First-principles data

Q: What does AM05 give for a (100)-oriented Sr<sub>4</sub>Sb<sub>2</sub>O surface (I4mm, #107) (9.9 Å slab)?
A: The ionization energy is 2.1 eV.

Task: estimate the r2SCAN result for HfV<sub>8</sub>Mo<sub>3</sub> (P3m1, #156).
Answer: D<sub>calc</sub> 8.259 g/cm^3, mean nearest-neighbour distance 2.605 angstrom, unit-cell edge length a 5.014 angstrom, c lattice constant 8.069 angstrom and Mo–neighbour distance averaged over the 16 closest atoms 2.950 angstrom

Q: What does HSE06 give for a neutral vacant N site (site 4 of 4) in Hf<sub>4</sub>NbCN<sub>4</sub> (Cm, #8) (30-atom supercell, referenced to the pure elements) (remark: doubtful: it includes the strain energy of another functional's geometry)?
A: The defect formation enthalpy ΔH<sub>f</sub> is 3.3 eV.

Task: estimate the MACE-MPA-0 (machine-learned potential) result for a neutral O interstitial in BaCuGa<sub>3</sub> (I4mm, #107) (25-atom supercell, referenced to the pure elements).
Answer: defect formation enthalpy ΔH<sub>f</sub> -2.8 eV

Task: estimate the r2SCAN+D3(BJ) result for Cl substituting for Se (site 4 of 6) in HfZr3Se6Te2 (Cm) (1 in 24).
Answer: ΔE<sub>sub</sub> -0.4 eV

Task: estimate the BEEF-vdW result for Rb4In4Po3Te (Cm) (remark: doubtful: it includes the strain energy of another functional's geometry).
Answer: RbInPo–RbInTe mixing energy (Cmcm endmembers as reference) 0.820 meV atom⁻¹

Task: estimate the PET-OMat-S (machine-learned potential) result for MnTi<sub>2</sub>S<sub>4</sub> (C2/m, #12).
Answer: bulk elastic modulus 63 GPa

Q: What does PET-OMat-S (machine-learned potential) give for ordered Hg<sub>0.6</sub>Zn<sub>0.4</sub>Te (Imm2, #44)?
A: The heat of formation is -0.3 eV/atom.

Task: estimate the r2SCAN+rVV10 result for a Ta atom occupying a Ti lattice site in ZrTi<sub>2</sub>Te<sub>6</sub> (P-31m, #162) (site fraction 1/6).
Answer: unit-cell edge length a 6.669 angstrom, c lattice constant 6.704 angstrom, mean dopant–neighbour distance over the 6 closest atoms 2.806 angstrom and relative change in volume per atom 0.066 %

Q: What does r2SCAN+D3(BJ) give for a (001)-oriented NbVB surface (I4/mmm, #139) (6.5 Å slab)?
A: The surface energy is 3.5 J/m².

Q: What does DD-RSH-CAM give for SrO<sub>2</sub> (strontium peroxide) (Pnma, #62)?
A: The calculated bandgap energy is 7.0 eV.

Q: What does LDA give for the (0001) surface of BaPb3 (R-3m) (22.9 Å film)?
A: The work function is 3.4 eV.

Task: estimate the r2SCAN result for a (11-20)-oriented AlB2-type ScZn<sub>2</sub> surface (6.4 Å slab).
Answer: mean nearest-neighbour distance 2.639 angstrom, distance between the top and bottom atomic planes of the slab 4.368 angstrom and shortest interatomic distance 2.492 angstrom

Q: What does mBEEF give for a neutral vacant Mo site in NbWMo<sub>2</sub>Si<sub>8</sub> (I4/mmm, #139) (24-atom supercell, referenced to the pure elements)?
A: The defect formation enthalpy ΔH<sub>f</sub> is 4.4 eV.

Task: estimate the r2SCAN result for a Zr atom occupying a La lattice site in LaAg<sub>2</sub>Al<sub>3</sub> (P6/mmm, #191) (site fraction 1/9) (remark: doubtful).
Answer: ΔE<sub>sub</sub> 1.9 eV

Task: estimate the MACE-MPA-0 (machine-learned potential) result for Sr<sub>3</sub>HfAl<sub>2</sub>O<sub>9</sub> (P-3m1, #164).
Answer: heat of formation -3.0 eV/atom